DFT results

| Compound | Space group | Case | Theory | Remark | Result |
|---|---|---|---|---|---|
| Ta2N | P-3m1 | free-standing 0.44 nm thick (10-10) film, 5 atomic layers, both faces Ta-terminated and cut 0.89 Å above the next Ta layer, 300 K, current along [1-210] | RPBE on rescaled r²SCAN geometries | not checked against measurements | Sharvin conductance per unit width with E$_{F}$ shifted by -0.2 eV 8.58 G₀/nm; Sharvin conductance per unit width with E$_{F}$ shifted by -0.1 eV 7.95 G₀/nm; Sharvin conductance per unit width with E$_{F}$ shifted by +0.1 eV 6.17 G₀/nm; Sharvin conductance per unit width with E$_{F}$ shifted by +0.2 eV 5.31 G₀/nm |
| structurally rearranged amorphous Si$_{3}$N$_{4}$ surface bearing NH$_{2}$ and NH groups | - | one impact of a neutral 25 eV Ne atom, impacting along the normal, in-plane distances 1.12 Å from N (4.2 Å below the top) and 0.41 Å from Si (5.2 Å below the top), at 0 K, when the force on the projectile peaks | DFT-r2SCAN | not checked against measurements; one trajectory, not a mean; a learned potential made the glass | potential energy with respect to the substrate at rest and the projectile at infinite separation 9.98 eV |
| gallium zinc oxide (amorphous, 1 Ga per 5 Zn) | - | O atom (bonded to 4 Zn; 3.85 Å from the defect) at an O vacancy (charge +2; the missing O was bonded to 1 Ga and 2 Zn; nearest metals Zn at 2.0 Å, Zn at 2.7 Å, Ga at 2.7 Å, Zn at 2.8 Å and Zn at 3.0 Å) | HSE06 on r²SCAN geometries | such values missed their lab check; a learned potential made the glass; includes a lasting rearrangement of the glass | ¹⁷O C_Q 2.49 MHz |
| monoclinic HfO$_{2}$ | - | Ba$_\text{Hf}$-Ta$_\text{Hf}$, M$_{tot}$ = 1 μ_B at q = +2, M$_{tot}$ = 0 μ_B at q = +1 | DD-r²SCAN | such barriers missed their lab check, and real ones can be far lower | classical activation energy for electron capture at charge +2, from the CC diagram 2.39 eV |
| hydroxylated α-cristobalite SiO$_{2}$(101) (single silanols, 4.9 OH/nm²) | - | Y atom (in C12H14O3Y; bonded to 9 C, and to 2 O of the surface) of the adsorbed product of the step O-Y(MeCp)2* + O3 → O-Y(MeCp)(MeCpO3)* (earlier: Y(MeCp)3 binds at O-H and loses MeCp as MeCpH), adsorbed at an areal density of 0.61/nm² | HSE06 ΔSCF on r²SCAN+rVV10 geometries | its lab check passed, but had no case like this; its calibration, in a metal, may not carry over; the product may have lower forms; less sure for a transition metal in a compound | Y 3d5/2 BE (vs. E$_{vac}$ of the adsorbate-free surface, one-point calibration to experiment) 162.38 eV |
| adsorbate-free buckled-dimer Si(100)-p(2×2) surface | - | one impact of a neutral 25 eV Kr atom, normal impact on a slab at 0 K, aimed 0.1 Å away from the topmost Si, with a top Si atom 0.10 Å off the incident axis and another Si, 1.4 Å deep, 1.82 Å off it, taken when the force acting on the projectile is strongest | DFT-r2SCAN | not checked against measurements; one trajectory, not a mean | potential energy with respect to the substrate at rest and the projectile at infinite separation 5.96 eV |
| hexagonal Re | P6$_{3}$/mmc | Co substituting for Re at the I2 intrinsic stacking fault on (0001) | DFT-r2SCAN | - | Bader charge on Co at the site closest to the fault plane -0.07 e; d$_{NN}$(Co), site closest to fault plane 2.682 Å; Bader charge on Co in the bulk-like region far from the fault -0.11 e; nearest-neighbor distance of Co far from the fault 2.684 Å; relaxation volume far from the fault -4.2 Å³ |
| diffusion of the interstitial N along the coincidence interface of Al3Sc(111) with N-terminated WC-type TaN(0001) | - | coincidence-site match of 1:4 surface cells, θ = 0°, TaN strain -1.6%, -1.6% | DFT-PBEsol | the same calculation in r2SCAN missed its lab check; an idealized interface | defect segregation energy with respect to bulk Al$_{3}$Sc (negative = bound) -0.08 eV |